DFT results

reaction of HCl with GeF(OH)3 in water to give HF and GeCl(OH)3, 1 M undissociated species in pure water, implicit solvent only by LC-ωPBE-D3(BJ)/SMD//B3LYP-D4 (remark: checked against only a few measurements; the continuum hydrates HF too weakly) -> reaction Gibbs energy Δ_rG at 25 °C -3.2 kJ mol⁻¹
reaction of H3PO4 with Ga(OH)2(NH2)(H2O) in aqueous solution to form NH3 and P(O)(OH)2(OGa(OH)2(H2O)), 1 M undissociated species in pure water, implicit solvent only by r²SCAN-D4/SMD//B3LYP-D4 (remark: checked against only a few measurements) -> reaction Gibbs energy Δ_rG at 25 °C 3.5 kJ mol⁻¹
aqueous H2O2 + Sn(OH)3(OIn(OH)2(H2O)) reaction that gives In(OH)2(OOH)(H2O) + Sn(OH)4, 1 M undissociated species in pure water, implicit solvent only by PBE0-D3(BJ)/SMD//B3LYP-D4 (remark: checked against only a few measurements) -> reaction Gibbs energy Δ_rG at 25 °C 13.7 kJ mol⁻¹
reaction of HBr with In(OH)2(NH2)(H2O) in water to give NH3 and InBr(OH)2(H2O), 1 M undissociated species in pure water, implicit solvent only by r²SCAN-D4/SMD//B3LYP-D4 (remark: checked against only a few measurements) -> reaction Gibbs energy Δ_rG at 25 °C -69.3 kJ mol⁻¹
the aqueous reaction H2O2 + Zn(OH)(OZn(OH)(H2O)2)(H2O)2 → Zn(OH)(OOH)(H2O)2 + Zn(OH)2(H2O)2, undissociated molecules at 1 mol/L in pure water, no explicit solvent by r²SCAN-D4/SMD//B3LYP-D4 (remark: checked against only a few measurements) -> reaction Gibbs energy Δ_rG at 25 °C 62.8 kJ mol⁻¹
aqueous reaction H2SO4 + Sn(OH)2(CH3)(OSn(OH)2(CH3)) → Sn(OH)3(CH3) + Sn(OH)2(CH3)(OS(O)2(OH)), 1 M undissociated species in pure water, implicit solvent only by LC-ωPBE-D3(BJ)/SMD//B3LYP-D4 (remark: checked against only a few measurements) -> reaction Gibbs energy Δ_rG at 25 °C -46.8 kJ mol⁻¹
reaction of HF with SiCl3(OH) in water to give HCl and SiFCl2(OH), 1 M undissociated species in pure water, implicit solvent only by ωB97M-V/SMD//B3LYP-D4 (remark: checked against only a few measurements; the continuum hydrates HF too weakly) -> reaction Gibbs energy Δ_rG at 25 °C -43.6 kJ mol⁻¹, electronic reaction energy -39.4 kJ mol⁻¹
aqueous reaction HF + C3H12O2Si3 (SMILES O[Si]1(O)C[SiH2]C[SiH2]C1) → SiF(OH)2(CH2SiH2CH2SiH2CH3), 1 M undissociated species in pure water, implicit solvent only by ωB97M-V/SMD//B3LYP-D4 (remark: checked against only a few measurements; the continuum hydrates HF too weakly) -> reaction Gibbs energy Δ_rG at 25 °C -109.2 kJ mol⁻¹, electronic reaction energy -145.7 kJ mol⁻¹
reaction of HF with GeF3(SnH3) in water to give GeF4 and SnH4, 1 M undissociated species in pure water, implicit solvent only by PBE0-D3(BJ)/SMD//B3LYP-D4 (remark: checked against only a few measurements; the continuum hydrates HF too weakly) -> reaction Gibbs energy Δ_rG at 25 °C 61.5 kJ mol⁻¹
aqueous substitution reaction between H3PO4 and Ta(O)(OH)2(OTa(O)(OH)2) yielding Ta(O)(OH)2(OP(O)(OH)2) and Ta(O)(OH)3, 1 M undissociated species in pure water, implicit solvent only by r²SCAN-D4/SMD//B3LYP-D4 (remark: checked against only a few measurements) -> reaction Gibbs energy Δ_rG at 25 °C 3.5 kJ mol⁻¹
aqueous reaction CH3COOH + Si(OH)3(OB(OH)2) → B(OH)2(OC(O)(CH3)) + Si(OH)4, 1 M undissociated species in pure water, implicit solvent only by LC-ωPBE-D3(BJ)/SMD//B3LYP-D4 (remark: checked against only a few measurements) -> reaction Gibbs energy Δ_rG at 25 °C 21.3 kJ mol⁻¹
reaction of Si(OH)2(CH3)2 with HF in water to give SiF(OH)(CH3)2 and H2O, 1 M undissociated species in pure water, implicit solvent only by r²SCAN-D4/SMD//B3LYP-D4 (remark: checked against only a few measurements; the continuum hydrates HF too weakly) -> reaction Gibbs energy Δ_rG at 25 °C -44.8 kJ mol⁻¹
aqueous-phase conversion of As(OH)2(OAs(OH)2) and H3PO4 into P(O)(OH)2(OAs(OH)2) and As(OH)3, 1 M undissociated species in pure water, implicit solvent only by ωB97M-V/SMD//B3LYP-D4 (remark: checked against only a few measurements) -> reaction Gibbs energy Δ_rG at 25 °C -15.0 kJ mol⁻¹, electronic reaction energy -11.2 kJ mol⁻¹
reaction of H2O with SiH2(OH)(PH2) in water to give SiH2(OH)2 and PH3, 1 M undissociated species in pure water, implicit solvent only by LC-ωPBE-D3(BJ)/SMD//B3LYP-D4 (remark: checked against only a few measurements) -> reaction Gibbs energy Δ_rG at 25 °C -79.0 kJ mol⁻¹
reaction of HF with GeH2(OH)(SnH3) in water to give GeH2F(OH) and SnH4, 1 M undissociated species in pure water, implicit solvent only by LC-ωPBE-D3(BJ)/SMD//B3LYP-D4 (remark: checked against only a few measurements; the continuum hydrates HF too weakly) -> reaction Gibbs energy Δ_rG at 25 °C -37.2 kJ mol⁻¹
the aqueous reaction H2O + GeHF(GeH3)2 → GeH4 + GeHF(OH)(GeH3), undissociated molecules at 1 mol/L in pure water, no explicit solvent by DLPNO-CCSD(T)/CBS//B3LYP-D4 plus ωB97M-V/SMD solvation (remark: checked against only a few measurements) -> reaction Gibbs energy Δ_rG at 25 °C -11.3 kJ mol⁻¹
reaction of SiH2F(GeH3) with H2O2 in water to give SiH2F(OGeH3) and H2O, 1 M undissociated species in pure water, implicit solvent only by LC-ωPBE-D3(BJ)/SMD//B3LYP-D4 (remark: checked against only a few measurements) -> reaction Gibbs energy Δ_rG at 25 °C -457.7 kJ mol⁻¹
the aqueous reaction NH2OH + Si(OH)3(CH2SiH3) → SiH3(CH3) + Si(OH)3(ONH2), undissociated molecules at 1 mol/L in pure water, no explicit solvent by DLPNO-CCSD(T)/CBS//B3LYP-D4 plus ωB97M-V/SMD solvation (remark: checked against only a few measurements) -> reaction Gibbs energy Δ_rG at 25 °C -83.2 kJ mol⁻¹
aqueous reaction HF + H13FSi9 (SMILES F[Si]12[SiH2][SiH]3[SiH2][SiH]([SiH2][SiH]1[SiH2]3)[SiH2]2) → H14F2Si9 (SMILES F[Si]1(F)[SiH2][SiH]2[SiH2][SiH2][SiH2][SiH]([SiH2]2)[SiH2]1), 1 M undissociated species in pure water, implicit solvent only by PBE0-D3(BJ)/SMD//B3LYP-D4 (remark: checked against only a few measurements; the continuum hydrates HF too weakly) -> reaction Gibbs energy Δ_rG at 25 °C -84.4 kJ mol⁻¹
reaction of H2O with SiF2(OH)(CH2SiH3) in water to give SiH3(CH3) and SiF2(OH)2, 1 M undissociated species in pure water, implicit solvent only by r²SCAN-D4/SMD//B3LYP-D4 (remark: checked against only a few measurements) -> reaction Gibbs energy Δ_rG at 25 °C -93.7 kJ mol⁻¹
reaction of HF with Ge(OH)(GeH3)2(SiH3) in water to give GeF(OH)(GeH3)2 and SiH4, 1 M undissociated species in pure water, implicit solvent only by DLPNO-CCSD(T)/CBS//B3LYP-D4 plus ωB97M-V/SMD solvation (remark: checked against only a few measurements; the continuum hydrates HF too weakly) -> reaction Gibbs energy Δ_rG at 25 °C -50.3 kJ mol⁻¹
reaction of HF with Si(GeH3)(OSiH3)3 in water to give SiF(OSiH3)3 and GeH4, 1 M undissociated species in pure water, implicit solvent only by PBE0-D3(BJ)/SMD//B3LYP-D4 (remark: checked against only a few measurements; the continuum hydrates HF too weakly) -> reaction Gibbs energy Δ_rG at 25 °C -125.6 kJ mol⁻¹
reaction producing AlF2(OOH)(H2O) plus Al(OH)3(H2O) from Al(OH)2(OAlF2(H2O))(H2O) and H2O2 in aqueous medium, 1 M undissociated species in pure water, implicit solvent only by DLPNO-CCSD(T)/CBS//B3LYP-D4 plus ωB97M-V/SMD solvation (remark: checked against only a few measurements) -> reaction Gibbs energy Δ_rG at 25 °C 52.6 kJ mol⁻¹
the aqueous reaction HBr + Ga(OH)2(AsH2)(H2O) → AsH3 + GaBr(OH)2(H2O), undissociated molecules at 1 mol/L in pure water, no explicit solvent by PBE0-D3(BJ)/SMD//B3LYP-D4 (remark: checked against only a few measurements) -> reaction Gibbs energy Δ_rG at 25 °C -71.7 kJ mol⁻¹
the aqueous reaction HF + Ti(OH)3(OSi(OH)3) → SiF(OH)3 + Ti(OH)4, undissociated molecules at 1 mol/L in pure water, no explicit solvent by DLPNO-CCSD(T)/CBS//B3LYP-D4 plus ωB97M-V/SMD solvation (remark: checked against only a few measurements; the continuum hydrates HF too weakly) -> reaction Gibbs energy Δ_rG at 25 °C -26.4 kJ mol⁻¹
the aqueous reaction Si(NH2)3(NHSiH3) + H2O2 → SiH3(NH2) + Si(NH2)3(OOH), undissociated molecules at 1 mol/L in pure water, no explicit solvent by ωB97M-V/C-PCM//B3LYP-D4 (remark: checked against only a few measurements) -> reaction Gibbs energy Δ_rG at 25 °C -28.7 kJ mol⁻¹
reaction of H2O2 with GeH2(SiH3)2 in water to give H2O and GeH2(SiH3)(OSiH3), 1 M undissociated species in pure water, implicit solvent only by r²SCAN-D4/SMD//B3LYP-D4 (remark: checked against only a few measurements) -> reaction Gibbs energy Δ_rG at 25 °C -407.7 kJ mol⁻¹
reaction of H2O with SiH(OH)(GeH3)(SiH3) in water to give Si(OH)2(GeH3)(SiH3) and H2, 1 M undissociated species in pure water, implicit solvent only by ωB97M-V/C-PCM//B3LYP-D4 (remark: checked against only a few measurements) -> reaction Gibbs energy Δ_rG at 25 °C -83.0 kJ mol⁻¹
the aqueous reaction H3PO4 + [Si(OH)3(OGa(OH)3)]⁻ → [P(O)(OH)2(OGa(OH)3)]⁻ + Si(OH)4, undissociated molecules at 1 mol/L in pure water, no explicit solvent by PBE0-D3(BJ)/SMD//B3LYP-D4 (remark: checked against only a few measurements) -> reaction Gibbs energy Δ_rG at 25 °C -37.9 kJ mol⁻¹
the aqueous reaction HF + SiH3(NHSiH3) → SiH3F + SiH3(NH2), undissociated molecules at 1 mol/L in pure water, no explicit solvent by ωB97M-V/C-PCM//B3LYP-D4 (remark: checked against only a few measurements) -> reaction Gibbs energy Δ_rG at 25 °C -63.7 kJ mol⁻¹
the aqueous reaction HCl + Sc(OH)2(NHSc(OH)2(H2O))(H2O) → Sc(OH)2(NH2)(H2O) + ScCl(OH)2(H2O), undissociated molecules at 1 mol/L in pure water, no explicit solvent by PBE0-D3(BJ)/SMD//B3LYP-D4 (remark: checked against only a few measurements) -> reaction Gibbs energy Δ_rG at 25 °C -113.9 kJ mol⁻¹
the aqueous reaction SiF2(OSiH3)2 + H2O → SiH3(OH) + SiF2(OH)(OSiH3), undissociated molecules at 1 mol/L in pure water, no explicit solvent by PBE0-D3(BJ)/SMD//B3LYP-D4 (remark: checked against only a few measurements) -> reaction Gibbs energy Δ_rG at 25 °C 7.6 kJ mol⁻¹